{"compound": "freestanding MoS₂ monolayer with adsorbed NH₃", "system": "molecular adsorption, coverage 0.72 nm⁻²", "method": "r2SCAN+rVV10", "shortest non-bonded adsorbate N to surface S distance [Å]": 3.30, "largest change in N-H bond length on adsorption [Å]": 0.000}
{"compound": "HNMe2 adsorbed on a free monolayer of WS2", "system": "molecular adsorption, coverage 0.72 nm⁻²", "method": "r2SCAN+rVV10", "shortest non-bonded adsorbate N to surface S distance [Å]": 3.17}